First-principles data

compound  space group  functional  result
Nd2O2Te  P-3m1  DFT (PBEsol)  density of states within about 0.2 eV of the Fermi energy 2.661 states/eV per atom; spin polarization ratio near the Fermi energy 98.63 %; maximum site-projected spin moment 2.874 Bohr magnetons
AlIr2Ti  #123  DFT (LDA)  enthalpy of formation -0.96 eV atom⁻¹